First-principles data

compound & space group & system & functional & remark & ⁹¹Zr anisotropic hyperfine coupling constant b (A∥ = a + 2b) [MHz] \\
\hline
monoclinic ZrO2 & P21/c & interstitial N, charge -2, spin 1/2, about C1 symmetry, nucleus: Zr with 7 O at 2.08 to 2.40 Å and 1 N at 2.12 Å, 2.12 Å from the atom with the most spin & DD-PBE0 on HSE06 geometries & this charge is never the stable one; the isotropic part lacks core polarization & 0.23 \\